First-principles data

Crystal & Space group & Case & Functional & Remark & ⁹¹Zr nuclear quadrupole coupling constant (NQCC) [MHz] & Atomic spin population (Voronoi partitioning) [electrons] \\
\hline
monoclinic ZrO2 & P21/c & C on O's site, charge +1, spin 1/2, on the O site with 3 Zr at a mean 2.09 Å, about C1 symmetry, nucleus: Zr with 7 O at 2.04 to 2.31 Å, 3.22 Å from the atom with the most spin & PBEsol on HSE06 geometries & this charge is never the stable one & -39.8 & 0.013 \\